Calculated properties

crystal; space group; system; theory; remark; result; observed
MoO3-II; P2_1/m, no. 11; -; DFT-LDA; -; lowest zone-centre optic mode frequency (negative when imaginary) 101.1 1/cm; -
tetragonal Co2CaSi2; I4/mmm, no. 139; biaxial ε∥ = -2.4%, (001) plane; PET-MAD-S 1.6 (machine-learned potential); -; lowest zone-centre optic mode frequency (negative when imaginary) 220.2 1/cm; -
TaFeRh2; P4/mmm; on the lattice of TaRuRh2; HISS; doubtful; lowest zone-centre optic mode frequency (negative when imaginary) 92.86 1/cm; -
ferroelectric orthorhombic ZrO2; -; [001], [010] shear strain component = +2.4%; GGA-PBEsol; -; "lowest zone-centre optic mode frequency (negative when imaginary) 121.8 1/cm; ε∞ (isotropic average) 5.523; static refractive index n(0) averaged over directions 2.350"; unstrained ZrO2 (phase not stated): electronic permittivity 4.8 (from refractive index squared), refractive index 2.13